DFT results

| compound | space group | method | result |
|---|---|---|---|
| orthorhombic K2MnAuS4 | Fddd | r²SCAN+rVV10 | volume 24.8 Å³/atom |
| Ti6CrRu5 | Immm | r2SCAN | calculated band gap 0.00 eV |
| tetragonal Cs2AgAuBr2Cl4 | I4/mmm | r²SCAN+rVV10 | energy above hull 13 meV/atom; cohesive energy 2.94 eV/atom; density 4.81 g/cm³; formation energy with spin-orbit coupling -1.270 eV/atom |
| tetragonal La2PtZn3Ge4 | P-4m2 | r2SCAN | plasma frequency 3.92 eV; rms Fermi velocity 6.01 ×10⁵ m/s; resistivity times mean free path 22.2 ×10⁻¹⁶ Ω m²; lowest plasma frequency 2.05 eV; highest plasma frequency 4.58 eV; resistivity times mean free path along best axis 17.1 ×10⁻¹⁶ Ω m² |